Simulation summary

r²SCAN+rVV10 run on Au (001) coating on N-terminated ε-Fe2N-structured Ta2N (−12−11) finished: work of separation = 2.70 J/m², work of adhesion (at most twice the metal's surface energy) = 2.70 J/m², contact angle = 21 degrees, spacing = 1.53 Å
r²SCAN+rVV10 run on Fm-3m Co2MnSi(110) on R-3m NaHF2(01-12) (remark: this method failed a lab check: work of separation) finished: work of separation = 0.35 J/m²
r²SCAN+rVV10 run on P63/mmc Ru(0001) on I4/mmm Ba2ZnN2(110) (remark: this method failed a lab check: work of separation) finished: work of separation = 2.01 J/m²
r²SCAN+rVV10 run on P21/m MoTe2 (001) on a R-3m Ti8C5 (0001) substrate finished: work of separation = 2.19 J/m², shortest distance across = 2.71 Å, contact potential = 0.03 eV
r²SCAN+rVV10 run on K (110) coating on rock salt-structured MgO (001) (remark: this method failed a lab check: a work of adhesion's change between two substrates) finished: work of separation = 0.19 J/m², work of adhesion (at most twice the metal's surface energy) = 0.19 J/m², contact angle = 64 degrees
r²SCAN+rVV10 run on Ag (111) coating on ZrO2 (101) (tetragonal zirconia type) (remark: this method failed a lab check: a work of adhesion's change between two substrates) finished: work of separation = 0.67 J/m², work of adhesion (at most twice the metal's surface energy) = 0.67 J/m², contact angle = 117 degrees; vs experiment: Ag on ZrO2: work of adhesion 0.43 J/m² (liquid metal)
r²SCAN+rVV10 run on Nb (110) coating on lithium niobate-structured LiNbO3 (11−20) (remark: this method failed its lab check) finished: work of separation = 2.30 J/m², work of adhesion (at most twice the metal's surface energy) = 2.30 J/m², contact angle = 94 degrees
r²SCAN+rVV10 run on La (111) coating on rock salt-structured HfN (110) finished: work of separation = 3.30 J/m², work of adhesion (at most twice the metal's surface energy) = 1.70 J/m², contact angle = 0 degrees, spacing = 2.21 Å
r²SCAN+rVV10 run on Au (001) coating on Ta-terminated ε-Fe2N-structured Ta2N (10−11) finished: work of separation = 4.15 J/m², work of adhesion (at most twice the metal's surface energy) = 2.79 J/m², contact angle = 0 degrees, spacing = 1.33 Å
r²SCAN+rVV10 run on P-3m1 BaMg2P2 (0001) on a F-43m AlSb (111)B substrate finished: work of separation = 1.15 J/m², shortest distance across = 2.24 Å, interface dipole = -0.47 eV
r²SCAN+rVV10 run on P4/nmm Ta2Se(001) on Pm-3n Nb3Sn(100) finished: work of separation = 1.37 J/m², shortest distance across = 2.53 Å, contact potential = 0.06 eV
r²SCAN+rVV10 run on Pnma ZrPtGe (001) on a R-3m TlErS2 (0001) substrate (remark: this method failed a lab check: work of separation) finished: work of separation = 0.95 J/m²
r²SCAN+rVV10 run on Cc Cu2GeS3 (010) on a F-43m InP (110) substrate finished: work of separation = 0.72 J/m², shortest distance across = 2.16 Å, interface dipole = 0.81 eV
r²SCAN+rVV10 run on Fd-3m Lu2Ti2O7(110) on F-43m CdS(110) finished: work of separation = 0.55 J/m², shortest distance across = 2.17 Å, interface dipole = -0.64 eV
r²SCAN+rVV10 run on Fm-3m Pt (111) on an Immm CsS (010) substrate (remark: this method failed a lab check: work of separation) finished: work of separation = 1.36 J/m²
r²SCAN+rVV10 run on Pm-3m HfRu (110) on a P2/c MgWO4 (010) substrate (remark: this method failed a lab check: work of separation) finished: work of separation = 1.40 J/m²
r²SCAN+rVV10 run on P63/mmc Zn(0001) on Pm-3m LaAlO3(110) (remark: this method failed a lab check: work of separation) finished: work of separation = 0.70 J/m²
r²SCAN+rVV10 run on Pm-3m NiAl (110) on a Pmn21 Cu3AsS4 (010) substrate (remark: this method failed a lab check: work of separation) finished: work of separation = 1.78 J/m²
r²SCAN+rVV10 run on I4/mmm Mn2Au (001) on a P63/mmc WSe2 (0001) substrate (remark: this method failed a lab check: work of separation) finished: work of separation = 0.74 J/m²
r²SCAN+rVV10 run on Pm-3n Nb3Sn (110) on a F-43m BP (110) substrate (remark: this method failed a lab check: work of separation) finished: work of separation = 4.33 J/m²
r²SCAN+rVV10 run on P4132 Mo3Al2C (100) on an I4/mcm Fe2B (001) substrate finished: work of separation = 4.43 J/m², shortest distance across = 1.57 Å, contact potential = -1.13 eV
r²SCAN+rVV10 run on Pt3Sn (111) coating on ThH2-structured Pt2Si (100) finished: work of separation = 3.08 J/m², work of adhesion (at most twice the metal's surface energy) = 3.08 J/m², contact angle = 37 degrees, spacing = 2.10 Å
r²SCAN+rVV10 run on Pm-3m VTc(100) on I-4 Ni3P(110) finished: work of separation = 4.81 J/m², shortest distance across = 2.32 Å, contact potential = -0.87 eV
r²SCAN+rVV10 run on Fd-3m LaRh2 (111) on a R-3c Al2O3 (0001) substrate (remark: this method failed a lab check: work of separation) finished: work of separation = 2.00 J/m²